Computed values

Ca3LaTi4O12 (Pm), F substituting for O (site 4 of 8), 1 in 24 by HSE → substitution energy 0.66 eV
WMo₂S₃Se₃ (P3m1, trigonal), substitutional vanadium on the Mo site (next to 3 S and 3 Se), sublattice concentration 1/8 by PET-OMat-S+D3(BJ) (machine-learned potential) → substitution energy -0.14 eV
Hf₃Ti₇Ga₃Sb₃ (P6̄2m, hexagonal), substitutional In on the Sb site, sublattice concentration 1/6 by MACE-MPA-0 (machine-learned potential) → substitution energy 1.41 eV
Ni₅GaBi (P4/mmm, tetragonal), substitutional Ge on the Bi site, sublattice concentration 1/4 by HSE → substitution energy -0.44 eV
beta-yttrium disilicate (C2/m, monoclinic), substitutional Bi on the Y site, sublattice concentration 1/6 by HSE → substitution energy 7.04 eV
Co₃NiSi₂ (Pmn2₁, orthorhombic), substitutional Ir on the Co site (site 2 of 3), sublattice concentration 1/12 by r²SCAN → substitution energy -0.16 eV
Y₃Ag₃Si₂Ge (P31m, trigonal), substitutional Sb on the Si site, sublattice concentration 1/6 by SCAN+rVV10 → substitution energy -0.18 eV
BaPdRhGe2 (I-4m2), Au substituting for Pd, 1 in 5 by HSE → substitution energy 1.27 eV
Ru₄Zn₂SnGe (P4/mmm, tetragonal), substitutional Sb on the Sn site, sublattice concentration 1/4 by HSE → substitution energy -0.62 eV
Hg₃SSe₂ (Cm, monoclinic), substitutional Zn on the Hg site (next to 1 S and 3 Se), sublattice concentration 1/18 by MS-PBEl (remark: doubtful: it includes the strain energy of another functional's geometry) → substitution energy -0.87 eV
phi-AgIn₂, substitutional Cd on the Ag site, sublattice concentration 1/8 by MACE-MPA-0 (machine-learned potential) → substitution energy 0.24 eV
Sr₂In (P31m, trigonal), substitutional Mg on the In site (6-fold site), sublattice concentration 1/9 by GGA-PBEsol → substitution energy 1.20 eV
Ba₂MgAu (R3m, rhombohedral), substitutional Pb on the Mg site, sublattice concentration 1/7 by HSE → substitution energy -0.74 eV
Fe₆BGe₂ (P6̄2m, hexagonal), substitutional Pb on the Ge site, sublattice concentration 1/6 by N12 (remark: doubtful: it includes the strain energy of another functional's geometry) → substitution energy 3.00 eV
FePd₉Ag₂ (P4/mmm, tetragonal), substitutional Au on the Ag site, sublattice concentration 1/4 by MACE-MPA-0 (machine-learned potential) → substitution energy -0.18 eV
CdHg₃Zn₄Te₈ (Pmm2, orthorhombic), substitutional Al on the Hg site (site 2 of 2), sublattice concentration 1/6 by DFT-LDA → substitution energy 0.16 eV